We ran PBEsol ΔSCF on r²SCAN geometries on an aluminum–oxygen divacancy in sapphire (Al2O3) (charge -1, atom: O with 3 Al at 1.74 to 1.84 Å, 2.0 Å from the defect) (remark: such values missed their lab check) and found that its O 1s BE shift vs. pristine crystal is -1.79 eV.
We ran r²SCAN ΔSCF on the O atom (of those within 4 Å) whose 1s level changes most at an O vacancy holding one H (charge -1; with two electrons trapped on metals) in amorphous InGaZnO4 of low density (5.53 g/cm³) (remark: not checked against measurements; a learned potential made the glass; without the cell's charged background, about 0.2 eV higher per unit of positive charge; some sites may ionize in a larger cell; some sites aren't minima in HSE06; some sites include a lasting rearrangement of the glass; most sites are probably less stable than at charge +1) and found that its average O 1s chemical shift from the mean oxygen binding energy in the defect-free film (24 sites) is -0.25 eV, its O 1s chemical shift with respect to the average O 1s binding energy in the defect-free film, lowest of 24 sites is -1.27 eV, its XPS binding-energy shift of O 1s from the oxygen average in the defect-free film (highest value among 24 sites) is 0.91 eV, its O 1s core-level shift (CLS) from the mean O 1s binding energy of the defect-free film, averaged over the 3 sites with 2 In and 1 Ga nearest neighbours is -0.38 eV, its O 1s core-level shift (CLS) averaged over the 6 sites with 1 In, 1 Ga and 1 Zn as bonded neighbours, referenced to the mean O binding energy in the defect-free film is -0.56 eV and its O 1s core-level shift (CLS) averaged over the 3 sites with 1 In, 1 Ga and 2 Zn as bonded neighbours, referenced to the mean O binding energy in the defect-free film is -0.14 eV.
We ran r²SCAN ΔSCF on r²SCAN+rVV10 geometries on an O atom (in C2H8AlHfO3; bonded to H and Hf; accepting an H bond from O) of the adsorbed product of the step Hf-O-H* + AlMe3 → Hf-O-AlMe2* + CH4 (earlier: HfCl4 binds at O-H and loses Cl as HCl, then H2O replaces the grafted group's Cl with OH, releasing HCl (three times)) on α-cristobalite SiO2(101) with 4.9 single silanols per nm² (coverage 0.61 per nm²) (remark: not checked against measurements; the product may have lower forms) and found that its O 1s core-level shift with respect to O bound to 2 H atoms in gaseous H2O is -1.96 eV, its initial-state component of the O 1s binding energy shift with respect to O coordinated by 2 H atoms in gaseous H2O is 0.60 eV and its O 1s final-state shift (screening part only) vs. O bonded to 2 H in H2O(g) is -2.56 eV.
When an O atom (bonded to C, and to Ti of the surface) of intact adsorbed CoCp(CO)2 on clean (001) face of TiSi2 in the C54 structure (adsorbate coverage of 0.64 per nm²) is calculated with r²SCAN ΔSCF on r²SCAN+rVV10 geometries (remark: not checked against measurements; the thin slab distorts; the surface is metastable, as it has a lower form; at best metastable, as a reacted form is lower; a bond of the surface opens), the core-level O 1s binding-energy shift (relative to O bonded to C in gaseous CoCp(CO)2, after adding the adsorbate-free surface's work function) is -3.68 eV, the initial-state part of the O 1s shift (relative to O bonded to C in gaseous CoCp(CO)2, after adding the adsorbate-free surface's work function) is -0.64 eV and the final-state (screening) part of the O 1s shift (relative to O bonded to C in gaseous CoCp(CO)2, after adding the adsorbate-free surface's work function) is -3.04 eV.
When Pd on Hf's site in monoclinic HfO2 in P21/c (charge 0, atom: O with 1 Pd at 1.96 Å and 2 Hf at 2.07 to 2.10 Å, 2.0 Å from the defect) is calculated with r²SCAN ΔSCF (remark: such values missed their lab check), the ΔEB(O 1s) relative to the same site in the perfect lattice is 0.45 eV, the O 1s core-level binding energy shift relative to the average over O sites in the perfect crystal is 0.21 eV, the initial-state O 1s binding-energy shift with respect to the corresponding site in the pristine crystal is 1.05 eV and the core-hole screening component of the oxygen 1s XPS chemical shift vs. the same crystallographic site in the defect-free crystal is -0.60 eV.
We ran PBEsol ΔSCF on HSE06 geometries on an O atom (bonded to 2 Si at 1.65 to 1.66 Å with an angle of 156°; 1.9 Å from the defect's centre; at the interface) at a Si vacancy (charge 0; 0.6 Å into the Si from the interface) in a stack of atomistic model 3 of SiO2 on the (001) surface of silicon (remark: atoms' shifts narrowly missed their lab check; one small model of the interface; includes a wider rearrangement of the stack; atoms move off their sites) and found that its O 1s core-level shift with respect to the mean binding energy in the interior of a-SiO2 without the defect is -1.07 eV, its O 1s initial-state shift with respect to the average binding energy in the interior of the amorphous SiO2 without the defect is 0.24 eV and its core-hole relaxation contribution to the O 1s chemical shift vs. the defect-free a-SiO2 interior average is -1.31 eV.
When a complex of aluminum substituting for zirconium and a fluorine interstitial in baddeleyite (ZrO2) (charge -2, on the O site with 3 Zr at 2.05 to 2.16 Å, atom: O with 1 Al at 1.83 Å, 2 Zr at 2.07 to 2.09 Å and 1 F at 2.39 Å, 1.8 Å from the defect) is calculated with r²SCAN ΔSCF (remark: such values missed their lab check), the ΔEB(O 1s) relative to the same site in the perfect lattice is -0.33 eV, the O 1s core-level binding energy shift relative to the average over O sites in the perfect crystal is -0.55 eV, the initial-state O 1s binding-energy shift with respect to the corresponding site in the pristine crystal is -0.59 eV and the core-hole screening component of the oxygen 1s XPS chemical shift vs. the same crystallographic site in the defect-free crystal is 0.26 eV.
We ran HSE06 ΔSCF on r²SCAN geometries on an O atom (neighbours In at 2.12 Å (which has 4 O), In at 2.14 Å (5 O), In at 2.17 Å (6 O)) in amorphous In2O3 (sample 3, generated by quenching, no defect introduced) (remark: not checked against measurements; a learned potential made the glass) and found that its O 1s core-level shift (CLS) from the mean O binding energy in the pristine film is -0.29 eV.
We ran r²SCAN ΔSCF on the O atom (of those within 4 Å) whose 1s level changes most at an O vacancy holding one H (charge +1) in amorphous In-Ga oxide (In:Ga = 3:1) (remark: not checked against measurements; a learned potential made the glass; without the cell's charged background, about 0.2 eV higher per unit of positive charge; some sites include a lasting rearrangement of the glass) and found that its average O 1s chemical shift from the mean oxygen binding energy in the defect-free film (12 sites) is 0.05 eV, its O 1s chemical shift with respect to the average O 1s binding energy in the defect-free film, lowest of 12 sites is -0.53 eV, its XPS binding-energy shift of O 1s from the oxygen average in the defect-free film (highest value among 12 sites) is 0.58 eV, its O 1s core-level shift (CLS) from the mean O 1s binding energy of the defect-free film, averaged over the 3 sites with 2 In and 1 Ga nearest neighbours is -0.06 eV and its ΔEB(O 1s) relative to the O average in the defect-free film (mean of the 4 sites coordinated to 4 In) is -0.13 eV.
We ran r²SCAN ΔSCF on an O atom (of a hydroxyl; neighbours Zn at 1.99 Å (which has 4 O), In at 2.16 Å (6 O), Ga at 2.30 Å (5 O); H at 0.973 Å; 0.97 Å from the defect) at interstitial H (charge +1; as a hydroxyl; nearest metals Zn at 2.5 Å, In at 2.7 Å, Ga at 2.8 Å, Ga at 3.0 Å and In at 3.1 Å) in amorphous multicomponent oxide with In, Ga and Zn cations in a mole ratio of 3:1:2 (remark: a learned potential made the glass; the structure isn't a minimum in HSE06; without the cell's charged background, about 0.2 eV higher per unit of positive charge) and found that its O 1s core-level shift (CLS) from the mean O binding energy in the pristine film is 1.78 eV.
When an O atom (in O3Ru; bonded to Ru, and to Ir of the surface; one of 2 alike) of reacted RuO4 (split into O3Ru (on Ir) and O (on Ir)) on bare Ir(111) (coverage 0.98 per nm²) is calculated with RPBE ΔSCF on r²SCAN+rVV10 geometries (remark: not checked against measurements; other products may be lower), the O 1s binding energy shift relative to O bonded to Ru in gas-phase RuO4 (work function of the adsorbate-free surface added) is -4.01 eV.
We ran PBEsol ΔSCF on r²SCAN geometries on magnesium substituting for scandium in C-type Sc2O3 (charge -1, on the Sc site with 6 O at 2.12 Å, atom: O with 3 Sc at 2.05 to 2.13 Å and 1 Mg at 2.13 Å, 2.1 Å from the defect) (remark: such values missed their lab check) and found that its O 1s BE shift vs. pristine crystal is -0.47 eV.
When a surface O atom (bonded to 4 La; 1.1 Å below the adsorbate-free surface's top heavy atom) beside reacted acetic acid (split into C2H3O2 (on La) and H (on O)) on bare hexagonal La2O3(0001) surface (adsorbate coverage of 0.83 per nm²) is calculated with HSE06 ΔSCF on r²SCAN+rVV10 geometries (remark: its lab check passed, but had no case like this; the substrate's O line converged slowly; other products may be lower; a little less sure, as it converged slowly), the EB(O 1s) − EB(substrate O 1s) is -0.20 eV.
When an O atom (of a hydroxyl; neighbours In at 2.24 Å (which has 6 O), In at 2.32 Å (3 O), In at 2.38 Å (6 O); H at 0.984 Å; 0.98 Å from the defect) at interstitial H (charge -1; as a hydroxyl; nearest metals In at 2.4 Å, In at 2.5 Å, In at 2.6 Å, In at 2.9 Å and In at 3.1 Å) in amorphous In-Ga-Zn oxide (In:Ga:Zn = 10:1:1) is calculated with HSE06 ΔSCF on r²SCAN geometries (remark: a learned potential made the glass; it may ionize in a larger cell; metals trap two of the electrons, and in HSE06 such forms are almost never as stable as charge +1; without the cell's charged background, about 0.2 eV higher per unit of positive charge), the O 1s core-level shift (CLS) from the mean O binding energy in the pristine film is 1.15 eV.
We ran HSE06 ΔSCF on r²SCAN geometries on beryllium substituting for gallium in monoclinic Ga2O3 (charge -1, on the Ga site with 4 O at 1.84 to 1.87 Å, atom: O with 1 Be at 1.68 Å and 2 Ga at 1.92 Å, 1.7 Å from the defect) (remark: such values missed their lab check) and found that its ΔEB(O 1s) relative to the same site in the perfect lattice is -0.96 eV and its O 1s core-level binding energy shift relative to the average over O sites in the perfect crystal is -1.19 eV.